When H interstitial near the SiO2–Si(111) interface (amorphous SiO2 layer, 5.2 Å away from interface 1, bonded to 1 hydrogen atom(s) when the charge is +1 and 1 when it is -1) is calculated with TASK (remark: one site in one model; shallow levels aren't counted; its rebonding leaves an atom further out short of a bond; the defect moves or rebonds away from this site), the equilibrium trap charge state with EF at Ev of Si is 0.00 e and the q(EF = EC), Si is -1 e.